Calculated properties

At the HSE06 on r2SCAN geometries level, V-substituted ZnO (P63mc, Zn-site dopant fraction 2.78%, dopant concentration 1.2×10²¹ cm⁻³) (non-SOC calculation, ordered array of neutral impurities, host at its undoped r2SCAN lattice constants) (remark: not checked against measurements) shows a calculated majority-spin in-gap impurity band centroid above the valence band edge of 0.88 eV, a calculated bottom of the majority-spin impurity band in the band gap, measured from the valence band maximum of 0.85 eV, a calculated upper edge of the majority-spin impurity band in the gap, measured from the valence band maximum of 0.90 eV, a fractional occupancy f of the majority-spin impurity band within the gap of 100 %, a weight of the majority-spin in-gap impurity states on the V site of 74 % and a percentage of the dopant-induced majority-spin band in the gap residing on the atoms next to vanadium of 16 %.
According to r2SCAN meta-GGA, AlAs (F-43m) at a substitutional O doping level of 3.4×10²⁰ cm⁻³ (As-site dopant fraction x = 1.56%) (regular array of uncharged dopant atoms, r2SCAN-optimized cell of the undoped host, site point group 3m, spin-orbit effects omitted) (remark: not checked against measurements) has a calculated majority-spin in-gap impurity band centroid above the valence band edge of 0.91 eV, a calculated bottom of the majority-spin impurity band in the band gap, measured from the valence band maximum of 0.70 eV, a calculated upper edge of the majority-spin impurity band in the gap, measured from the valence band maximum of 0.96 eV, a fractional occupancy f of the majority-spin impurity band within the gap of 100 %, a weight of the majority-spin in-gap impurity states on the O site of 12 % and a percentage of the dopant-induced majority-spin band in the gap residing on the atoms next to oxygen of 35 %.
According to r2SCAN on r2SCAN+rVV10 geometries, 2H-WS2 (P63/mmc) with Cl on 1% of the S sites (3.7×10²⁰ cm⁻³) (bulk layered crystal, periodic array of neutral dopants, at the undoped r2SCAN+rVV10 lattice, site symmetry m, no spin-orbit coupling) (remark: not checked against measurements; another form is close in energy, and other methods may prefer it) has a calculated majority-spin in-gap impurity band centroid above the valence band edge of 0.76 eV, a calculated bottom of the majority-spin impurity band in the band gap, measured from the valence band maximum of 0.72 eV, a calculated upper edge of the majority-spin impurity band in the gap, measured from the valence band maximum of 0.78 eV, a fractional occupancy f of the majority-spin impurity band within the gap of 100 %, a weight of the majority-spin in-gap impurity states on the Cl site of 11 % and a percentage of the dopant-induced majority-spin band in the gap residing on the atoms next to chlorine of 58 %.
At the TASK on r2SCAN geometries level, Ta-doped rutile GeO$_2$ (P42/mnm) with 6.25% of the Ge sites substituted (2.2×10²¹ cm⁻³) (non-SOC calculation, ordered array of neutral impurities, host at its undoped r2SCAN lattice constants) (remark: not checked against measurements) shows a calculated majority-spin in-gap impurity band centroid above the valence band edge of 3.43 eV, a calculated bottom of the majority-spin impurity band in the band gap, measured from the valence band maximum of 3.30 eV, a calculated upper edge of the majority-spin impurity band in the gap, measured from the valence band maximum of 3.51 eV, a fractional occupancy f of the majority-spin impurity band within the gap of 100 %, a weight of the majority-spin in-gap impurity states on the Ta site of 77 % and a percentage of the dopant-induced majority-spin band in the gap residing on the atoms next to tantalum of 4 %.